DFT results

Crystal, Case, Theory, Remark, Height relative to the topmost heavy atom of the surface before adsorption [angstrom]
clean c-TaN(100) with a distorted structure, "Cl atom (bonded to Mo, and to Ta of the surface; Cl-Mo 2.52 Å, Cl-surface Ta 2.46 Å; one of 2 alike) of intact adsorbed MoCl5, coverage 0.65 per nm²", r2SCAN+rVV10, "the thin slab distorts; the surface is metastable, as it has a lower form; may be in another magnetic state", 1.8